DFT results

AlRhCo2 (Pmmm), (1 1 0) face, 8.4 Å film by GGA-PBEsol => surface energy per unit area 1.87 J m⁻²
Pb4SnS4Se (I4mm), (1 0 0) face, 6.4 Å film by GGA-PBE => surface energy per unit area 0.40 J m⁻²
LiGaO2 (P4_12_12), (0 0 1) face, 8.0 Å film by GGA-PBEsol => surface energy per unit area 1.45 J m⁻²
β-Si3N4, (0001) face, 7.3 Å film by PW91 (remark: doubtful: it includes the strain energy of another functional's geometry) => surface energy per unit area 2.71 J m⁻²; vs measured: Si3N4 (phase not stated): mean surface energy = 1.8 J/m² (clean powder surface)
AlSb (Cmcm), (1 1 0) face, 8.4 Å film by DFT-LDA (remark: doubtful: it includes the strain energy of another functional's geometry) => surface energy per unit area 0.55 J m⁻²
monoclinic HfO2, (0 1 0) face, 10.3 Å film by SevenNet-0 (machine-learned potential) => surface energy per unit area 2.30 J m⁻²
GeSi2N4 (P2_1/m), (0 1 0) face, 5.9 Å film by r²SCAN (remark: doubtful: it includes the strain energy of another functional's geometry) => surface energy per unit area 2.64 J m⁻²
ordered Hf0.5Zr0.5O2 (Pmmn), (1 0 0) face, 7.1 Å film by BLYP (remark: doubtful: it includes the strain energy of another functional's geometry) => surface energy per unit area 0.83 J m⁻²
CSi2N4 (P2_1/m), (0 1 0) face, 4.1 Å film by GGA-PBEsol => surface energy per unit area 2.13 J m⁻²
CdSnO3 (Pnma), (0 0 1) face, 8.3 Å film by GGA-PBE => surface energy per unit area 1.03 J m⁻²
ordered PdGe0.5Si0.5 (Pmn2_1), (1 0 0) face, 6.9 Å film by GGA-PBE (remark: doubtful: it includes the strain energy of another functional's geometry) => surface energy per unit area 1.30 J m⁻²
pyrite-type CdS2, (0 0 1) face, 6.3 Å film by GGA-PBEsol => surface energy per unit area 0.27 J m⁻²
Ga2CS (R3m), (11-20) face, 7.0 Å film by PET-MAD-S 1.6 (machine-learned potential) => surface energy per unit area 1.11 J m⁻²
Zr2BC (R-3m), (10-10) face, 5.8 Å film by AM05 => surface energy per unit area 3.45 J m⁻²
chlorargyrite (AgCl), (0 0 1) face, 14.0 Å film by MACE-MPA-0+D3(BJ) (machine-learned potential) => surface energy per unit area 0.37 J m⁻²
YSc2N3 (C2/m), (0 1 0) face, 4.9 Å film by RPBE (remark: doubtful: it includes the strain energy of another functional's geometry) => surface energy per unit area 2.45 J m⁻²
LuReNiAl (F-43m), (110) surface, 6.7 Å film by GGA-PBE => surface energy per unit area 1.49 J m⁻²
InGaAsSb (R3m), (11-20) face, 6.6 Å film by r²SCAN => surface energy per unit area 0.45 J m⁻²
Cd2PCl (R3m), (11-20) face, 10.8 Å film by r²SCAN+D4 => surface energy per unit area 0.32 J m⁻²
TiIrSi2 (Pmc2_1), (0 1 0) face, 4.7 Å film by r²SCAN (remark: doubtful: it includes the strain energy of another functional's geometry) => surface energy per unit area 1.52 J m⁻²
Fe3Ni2 (C2/m), (001) surface, 11.0 Å film by MACE-MPA-0 (machine-learned potential) => surface energy per unit area 2.35 J m⁻²
ferroelectric LiNbO3 (R3c), (11-20) face, 10.1 Å film by GGA-PBE (remark: doubtful: it includes the strain energy of another functional's geometry) => surface energy per unit area 0.89 J m⁻²
ordered PbS0.5Se0.5 (P4/mmm), (1 1 0) face, 9.0 Å film by GGA-PBEsol => surface energy per unit area 0.31 J m⁻²
MgHgZnTe3 (P3m1), (11-20) face, 6.7 Å film by PET-OMat-S (machine-learned potential) => surface energy per unit area 0.21 J m⁻²
ZnTe (F-43m), (110) surface, 8.7 Å film by RPBE+D3(BJ) (remark: doubtful: it includes the strain energy of another functional's geometry) => surface energy per unit area 0.64 J m⁻²; vs measured: surface energy = 0.56 J/m² ((110) face, fracture energy, fracture experiments)
ZrCo6Ge6 (P6/mmm), (10-11) face, 11.5 Å film by r²SCAN (remark: doubtful: it includes the strain energy of another functional's geometry) => surface energy per unit area 1.68 J m⁻²
W2MoSi6 (C222), (0 0 1) face, 6.6 Å film by GGA-PBE => surface energy per unit area 2.08 J m⁻²
Hf2CN (P4/mmm), (1 1 0) face, 4.6 Å film by GGA-PBE => surface energy per unit area 1.73 J m⁻²
LaAl2Ge2 (P-3m1), (11-20) face, 6.5 Å film by r²SCAN (remark: doubtful: it includes the strain energy of another functional's geometry) => surface energy per unit area 0.93 J m⁻²
HfTa2C3 (P-3m1), (10-10) face, 8.3 Å film by MACE-MPA-0 (machine-learned potential) => surface energy per unit area 3.38 J m⁻²
Cd3SeTe2 (Imm2), (100) surface, 4.5 Å film by MACE-MPA-0 (machine-learned potential) => surface energy per unit area 0.16 J m⁻²
NiAs-type MoN (P6_3/mmc), (10-10) face, 5.0 Å film by PET-MAD-S 1.6 (machine-learned potential) => surface energy per unit area 0.72 J m⁻²